DFT results

solid Ti(C10H18P3)2 (C10H18P3 has SMILES CC(C)(C)c1p[p-]c(C(C)(C)C)p1), molecular crystal, space group C2221, 2 formula units per primitive cell, an ordered model of a disordered crystal
functional: rev-vdW-DF2
d_avg(Ti–P): 2.541 Å
d_avg(Ti–C): 2.410 Å
minimum intermolecular P–H distance: 2.82 Å
minimum intermolecular C–H distance: 2.77 Å
shortest intermolecular d(H···H): 2.36 Å